{"compound": "amorphous gallium zinc oxide with an atomic Ga:Zn ratio of 5:1", "system": "Ga atom (bonded to 5 O at 1.90 to 1.96 Å), non-defective cell, melt-quench realization 3", "method": "LAK on r2SCAN geometries", "remark": "such values missed their lab check; a learned potential made the glass", "gallium-71 quadrupolar coupling C_Q [MHz]": 19.1}
{"compound": "amorphous gallium zinc oxide with an atomic Ga:Zn ratio of 1:1", "system": "Ga atom (bonded to 4 O; 3.29 Å from the defect) at interstitial H (charge -1; as H on metal; nearest metals Zn at 1.6 Å, Zn at 2.2 Å, Zn at 2.4 Å, Zn at 2.8 Å and Ga at 2.8 Å)", "method": "HSE06 on r2SCAN geometries", "remark": "such values missed their lab check; a learned potential made the glass; usually not the lowest form at this charge; includes a lasting rearrangement of the glass", "gallium-71 quadrupolar coupling C_Q [MHz]": -17.8}